Simulation summary

* SrAg2In2 [I4/mmm]: DFT-r2SCAN 450 nm reflectance 62 %, 550 nm reflectance 65 %, 633 nm reflectance 67 %, 650 nm reflectance 67 %
* LiPd2Sn [Fm-3m]: DFT-r2SCAN 450 nm reflectance 35 %, 550 nm reflectance 54 %, 633 nm reflectance 73 %, 650 nm reflectance 76 %
* gamma-DyH3: DFT-r2SCAN 450 nm reflectance 29 %, 550 nm reflectance 26 %, 633 nm reflectance 25 %, 650 nm reflectance 24 %
* Co2NiGe [P4/mmm]: DFT-r2SCAN 450 nm reflectance 62 %, 550 nm reflectance 61 %, 633 nm reflectance 64 %, 650 nm reflectance 64 %
* MoNi4Rh [F-43m]: DFT-r2SCAN 450 nm reflectance 64 %, 550 nm reflectance 73 %, 633 nm reflectance 74 %, 650 nm reflectance 73 %
* AuZn2Ga [P21/m]: DFT-r2SCAN 450 nm reflectance 72 %, 550 nm reflectance 70 %, 633 nm reflectance 69 %, 650 nm reflectance 69 %
* K2Zn3ScF12 [R-3m]: DFT-r2SCAN 450 nm reflectance 2 %, 550 nm reflectance 3 %, 633 nm reflectance 2 %, 650 nm reflectance 2 %
* Y3NiPt2 [P21/m]: DFT-r2SCAN 450 nm reflectance 49 %, 550 nm reflectance 52 %, 633 nm reflectance 54 %, 650 nm reflectance 55 %
* Ba2AuGa3Sn4 [P-4m2]: DFT-r2SCAN 450 nm reflectance 58 %, 550 nm reflectance 58 %, 633 nm reflectance 60 %, 650 nm reflectance 60 %
* In2Sn5 [R-3m]: DFT-r2SCAN 450 nm reflectance 89 %, 550 nm reflectance 87 %, 633 nm reflectance 84 %, 650 nm reflectance 85 %
* ScAg3Al2 [P63/mmc]: DFT-r2SCAN 450 nm reflectance 54 %, 550 nm reflectance 51 %, 633 nm reflectance 54 %, 650 nm reflectance 55 %
* SrNbO3 [Cmcm]: DFT-r2SCAN 450 nm reflectance 12 %, 550 nm reflectance 35 %, 633 nm reflectance 38 %, 650 nm reflectance 38 %